Simulation summary

monoclinic YNbO4(010) on a triclinic HfZrO4(001) [baddeleyite (001)] substrate | r2SCAN+rVV10 | interface separation energy: 2.75 J m-2 | smallest cross-interface atomic separation: 2.23 Å | interfacial dipole energy: -0.282 eV
In0.5625Ga0.4375As/Al0.625Ga0.375As0.6875Sb0.3125 on In0.375Al0.625As(001) | HSE06+SOC | conduction band offset Ec(Al0.625Ga0.375As0.6875Sb0.3125) − Ec(In0.5625Ga0.4375As): 0.948 eV | valence band offset Ev(In0.5625Ga0.4375As) − Ev(Al0.625Ga0.375As0.6875Sb0.3125): 0.0210 eV | theoretical band gap Eg of In0.5625Ga0.4375As: 0.625 eV | theoretical band gap Eg of Al0.625Ga0.375As0.6875Sb0.3125: 1.59 eV
B1 KI(100) on a trigonal SrZn2P2(0001) substrate | r2SCAN+rVV10 | interface separation energy: 0.326 J m-2 | smallest cross-interface atomic separation: 2.91 Å | interfacial dipole energy: -1.04 eV
AlNi4Th [Cmmm], (201) facet, spin polarization neglected | r2SCAN | work function Φ: 3.8 eV
Fddd TiGe2(010) on F-43m BP(110) | r2SCAN+rVV10 with HSE06 band edges (remark: this method failed a lab check: a barrier's change between two metals on one substrate) | φBn: 1.09 eV | φBp: 0.857 eV
trigonal HfS2(0001) on a tetragonal InGaP2(100) [zincblende (110)] substrate | r2SCAN+rVV10 | interface separation energy: 0.247 J m-2 | smallest cross-interface atomic separation: 3.14 Å | interfacial dipole energy: 0.119 eV
hexagonal Nd2O3(0001) on a tetragonal Bi2O2Se(101) substrate | r2SCAN+rVV10 | interface separation energy: 0.502 J m-2 | smallest cross-interface atomic separation: 2.22 Å | interfacial dipole energy: 0.997 eV
palmierite-type Sr3V2O8(0001)/monoclinic In2Ge2O7(110) heterointerface | r2SCAN+rVV10 with HSE06 band edges | valence band offset Ev(Sr3V2O8) − Ev(In2Ge2O7): 0.254 eV | conduction band offset Ec(Sr3V2O8) − Ec(In2Ge2O7): 1.61 eV